Simulation summary

Compound, Space group, Case, Functional, Remark, Result
monoclinic hafnia, P2₁/c, "arsenic at the oxygen position, threefold O site, charge +1, As relaxed off the site, like an interstitial beside a vacancy, no free-carrier scattering, 1e20 defects/cm³, averaged over directions", PBEsol (partly with r2SCAN force constants) + T-matrix and Boltzmann transport, the same calculation in r2SCAN missed its lab check on dopants that give free carriers; the defect's scattering is probably a little low; the host's anharmonic force constants fit less well than usual, drop in κ_lat at T = 300 K 31 %; thermal resistivity increment ΔW (300 K) 35 m K/kW
third transition state in the aqueous cleavage of the Si-As bond of SiF3-AsH2 (a cluster model of arsenic-doped silicon) by F⁻, -, "3 further explicit waters, etchant at 1 mol/L, associative path; at this point: Si-As breaks and 2 H transfers", ωB97M-V/SMD//B3LYP-D4, -, WBI(Si–As_leaving) 0.09; partial charge on the central Si from IAO population analysis 2.04 e; q_IAO(leaving As) -0.72 e
"Ni(CO)₄ adsorbed on (110)-oriented, Al/Ni-terminated NiAl after predeposition of 12.8 Al atoms per nm²", -, 0.94 nm² cell, RPBE//rev-vdW-DF2, the same calculation in rev-vdW-DF2 missed its lab check on clean surfaces; the surface itself rearranges; an adsorbed state may be short-lived; the clean surface was searched harder than the layer, weakening of adsorption relative to the clean surface (positive if weaker) 1.01 eV
4H-silicon carbide, P6₃mc, "fluorine–vacancy defect pair (F(C)–V(C)), on the quasi-cubic site of C and the quasi-cubic site of C, net spin 1 μB at charge 0 and 0 μB at charge -1", DD-r2SCAN, -, "configuration coordinate displacement ΔQ for the 0/-1 transition 4.92 amu^½ Å; max. atomic displacement, 0/-1 0.82 angstrom"